We ran r2SCAN+rVV10 on Tl2AsF5 (space group Cmcm) and found that its energy offset between the first and second valence bands is 0.04 eV. We ran DFT-r2SCAN on orthorhombic La2PuN4 (space group #55) and found that its occupation n_5d per La atom is 1.5, its La 5d-band center vs. VBM (occupied states) is -2.54 eV, its occupation n_4f per La atom is 0.2, its La 4f-band center vs. VBM (occupied states) is -1.97 eV, its occupation n_6d per Pu atom is 1.8 and its Pu 6d-band center vs. VBM (occupied states) is -2.97 eV. We ran DFT-r2SCAN on monoclinic Pu(OH)2Br (space group #11) and found that its electron effective mass along b is 2.8 mₑ and its effective mass of electrons along the crystallographic c axis is 20 mₑ. When monoclinic Y2Mg3Zn2 (space group #12) is calculated with DFT-r2SCAN, the ρλ along the worst axis is 20.5 ×10⁻¹⁶ Ω m².